Simulation summary

With AM05, we obtain for Ti6Nb2CN (Fm-3m) (remark: doubtful: it includes the strain energy of another functional's geometry) an enthalpy of formation of -0.5 eV/atom. Calculations on MoPdTi₂ (Fm-3m, No. 225) with r2SCAN yield an enthalpy of formation of -0.4 eV/atom. With PBEsol, we obtain for MoN₂ (molybdenum dinitride) (Fd-3m, No. 227) an enthalpy of formation of -0.1 eV/atom. With LDA, we obtain for 1T-tantalum diselenide (P-3m1, No. 164) (+2% uniaxial strain parallel to [1-100]) a mean density of states in a window of roughly ±0.2 eV centred on EF of 0.490 states/eV per atom, an average electron speed at the Fermi level of 5.663 10⁵ m/s, an energy relative to the unstrained structure of 3.445 meV/atom and a uniaxial stress (+ tensile, − compressive) of 2.725 GPa. With rev-vdW-DF2, we obtain for In₃PSTe (P3m1, No. 156) an enthalpy of formation of -0.3 eV/atom. Calculations on AlIn₂P₃ (P6₃22, No. 182) with HSE06 (remark: doubtful: the cell and its end members may not have kept one structure) yield an enthalpy of mixing ΔH_mix from the P63/mmc end members AlP and InP of 78.75 meV/atom. Calculations on Bi₂SSeTe₂ (P-1, No. 2) (constrained to the Sb₂Te₂SeS lattice) with EV93 yield a calculated band gap Eg of 0.0 eV. Calculations on Ag₂Al₃CuO₆ (C2/m, No. 12) with LDA yield a volume per atom of 10 A^3/atom. With r2SCAN, we obtain for TiGe₂ (titanium digermanide) (I4/mmm, No. 139) a density of 6.655 g/cm^3, a nearest-neighbor distance averaged over all atoms of 2.753 Å, a unit cell dimension a of 3.361 Å, a lattice constant c of 8.529 Å and an average Ti-site bond length (10 nearest neighbors) of 2.778 Å. In experiments on TiGe2 (TiSi2 type, Fddd), the density is 6.69 g/cm³ (X-ray). Calculations on Ge₄S₃Se₂Sn₂Te (Cm, No. 8) with MACE-MPA-0 (machine-learned potential) yield an arithmetic mean of the Voigt and Reuss shear moduli of 13.95 GPa, a VRH-averaged elastic modulus E of 36.37 GPa, a largest normal-mode wavenumber at the simulation cell's Brillouin-zone center of 238.0 cm-1, a Poisson's ratio from the Hill-averaged bulk and shear moduli of 0.304, a longitudinal wave speed cL in a polycrystal of 3.115 km/s and a S-wave velocity of the polycrystalline material of 1.655 km/s. With r2SCAN, we obtain for Ca₂Sb₂Sr (P-3m1, No. 164) (constrained to the SrCa₂As₂ lattice) a nearest-neighbor distance averaged over all atoms of 3.016 Å and an average Sb-site bond length (7 nearest neighbors) of 3.119 Å. Calculations on BaS (P63/mmc) with WC (remark: doubtful: it includes the strain energy of another functional's geometry) yield an enthalpy of formation of -2.1 eV/atom. Experiment gives BaS (NaCl type, Fm-3m) a formation enthalpy of -443.5 kJ/mol (298 K).